{"formula": "LuRuZn2", "sg": "I4/mmm", "xc": "r2SCAN", "electronic DOS in a window of about ±0.2 eV centered on the Fermi energy [states/eV per atom]": 0.362, "average electron speed at the Fermi level [10⁵ m/s]": 6.346, "direction-averaged ω_p [eV]": 5.072, "Drude ħω_p (ab-plane component) [eV]": 5.353, "ω_p ∥ c [eV]": 4.459, "ρ × λ (directional average) [10⁻¹⁶ Ω m²]": 12.91}
{"formula": "magnesium boron nitride", "sg": "#123", "case": "at 12 GPa", "xc": "HSE06", "calculated min. direct gap [eV]": 1.510}
{"formula": "CaSnPbTe3", "sg": "#44", "xc": "r2SCANh", "calculated energy band gap [eV]": 1.47}
{"formula": "Pb3Zn2Se5", "sg": "#160", "case": "+2% biaxial strain in the (0001) plane", "xc": "HLE17", "calculated energy band gap [eV]": 1.32}
{"formula": "MgHfF6", "sg": "#148", "case": "on the lattice of MgTiF6", "xc": "HSE06", "calculated min. direct gap [eV]": 10.05}
{"formula": "WPt3", "sg": "#221", "case": "on the lattice of WNi3", "xc": "PBEsol", "frequency of the lowest Γ-point optical mode (negative values denote imaginary frequencies) [cm-1]": 202.0}
{"formula": "NbV5N3", "sg": "#8", "xc": "PBEsol", "formation energy per atom [eV atom⁻¹]": -1.08}
{"formula": "Ti3N2", "sg": "R-3m", "case": "on the lattice of Hf3N2", "xc": "HSE06", "electronic DOS in a window of about ±0.2 eV centered on the Fermi energy [states/eV per atom]": 0.275}